DD-PBE0 on HSE06 geometries run on diamond cubic Si [Fd-3m], interstitial Pt, charge +1, spin 1/2, about C2h symmetry, nucleus: Si with 4 Si at 2.34 to 2.36 Å, 2.34 Å from the atom with the most spin, mean of 2 alike (remark: probably depends on the cell's size; the isotropic part lacks core polarization) finished: isotropic ²⁹Si hyperfine coupling a = 3.07 MHz, axial ²⁹Si hyperfine coupling b (A∥ = a + 2b) = -1.01 MHz